Simulation summary

amorphous InGaZnO4 with a low mass density of 4.75 g cm⁻³, H atom (neighbours Ga at 1.73 Å (which has 3 O), Ga at 1.75 Å (3 O); nearest O at 2.62 and 2.65 Å) at an O vacancy holding one H (charge +1; as H on metal; the missing O was bonded to 2 Ga and 1 Zn; nearest metals Ga at 1.7 Å, Ga at 1.9 Å, Zn at 2.3 Å, Ga at 3.6 Å and In at 3.8 Å) | HSE06 on r2SCAN geometries (remark: such values missed their lab check, which had only other elements; a learned potential made the glass) | ²H NMR quadrupolar coupling parameter C_Q: 0.057 MHz | quadrupole asymmetry parameter η: 0.53